DFT results

| crystal | symmetry | case | theory | remark | E_form [eV] |
|---|---|---|---|---|---|
| TiHfCN | R3m | neutral Hf vacancy, 64-atom cell, from the pure elements | DFT-r2SCAN | doubtful | 5.05 |
| Cu2ThSi2 | I4/mmm, no. 139 | neutral vacancy on the Cu sublattice, 25 atoms per supercell, pure elements as reference | DFT-PBEsol | - | 1.09 |
| Si3C | P3m1, no. 156 | neutral vacancy on the Si sublattice (site 1 of 9), 36-atom supercell, C-rich conditions | DFT-PBEsol | - | -0.79 |
| Sc2YN3 | C2/m, no. 12 | neutral vacancy on the N sublattice (next to 5 Sc and 1 Y), 24 atoms per supercell, pure elements as reference | DFT (LDA) | doubtful: it includes the strain energy of another functional's geometry | 3.76 |
| GeSi2N4 | Imma, no. 74 | neutral vacancy on the Ge sublattice, 56 atoms per supercell, pure elements as reference | r2SCAN+D3(BJ) | - | 7.05 |
| Cd3ZnS2Te2 | Cmm2 | neutral Cd vacancy (site 1 of 2), 32-atom cell, from the pure elements | PET-OMat-S (machine-learned potential) | - | 2.17 |
| MoWTa | I4mm, no. 107 | neutral vacancy on the Ta sublattice, 27 atoms per supercell, pure elements as reference | PET-OMat-S (machine-learned potential) | - | 4.56 |
| Pt2SnTe6 | P-3m1, no. 164 | neutral Sn on the Pt site, 36 atoms per supercell, pure elements as reference | PET-MAD-S 1.6 (machine-learned potential) | - | 1.09 |
| TaNb2Al9 | Immm | neutral H interstitial, 36-atom cell, from the pure elements | DFT (LDA) | doubtful: it includes the strain energy of another functional's geometry | 0.30 |
| Al2CTe | R3m | neutral Al-on-Te antisite, 64-atom cell, from the pure elements | DFT-r2SCAN | doubtful: it includes the strain energy of another functional's geometry | 1.66 |
| Mg5Se2Te3 | C2/m | neutral Mg vacancy (site 3 of 3), 40-atom cell, from the pure elements | DFT-r2SCAN | - | 3.55 |
| ordered ZnS0.5Se0.5 | P-4m2, no. 115 | neutral Zn self-interstitial, 32 atoms per supercell, pure elements as reference | DFT-PBE | - | 3.06 |